Simulation summary

Within r2SCAN meta-GGA, MgHf2Co3 [P4/mmm, #123] is found to have a normalized volume derivative of the magnetic moment, (V/M)(dM/dV) of 1.24 and a bulk modulus (K) of 112 GPa.
Within r2SCAN meta-GGA, La6In2Al [P-62m, #189] is found to have a normalized volume derivative of the magnetic moment, (V/M)(dM/dV) of 0.76 and a bulk modulus (K) of 39.6 GPa.
Sr3Cu2O6 [I4/mmm, #139] was studied in r2SCAN meta-GGA, where its normalized volume derivative of the magnetic moment, (V/M)(dM/dV) equals 0.77 and its bulk modulus (K) equals 117 GPa.
Cu2NiInS4 [I-42m, #121] was studied in r2SCAN meta-GGA, where its normalized volume derivative of the magnetic moment, (V/M)(dM/dV) equals 0.92 and its bulk modulus (K) equals 82.1 GPa.